DFT results

We ran WC on Ba6ScPbO2 [Fm-3m] (remark: doubtful: it includes the strain energy of another functional's geometry) and found that its alloy formation enthalpy from the Pm-3m parent compounds Ba3ScO and Ba3PbO is 38.93 meV/atom.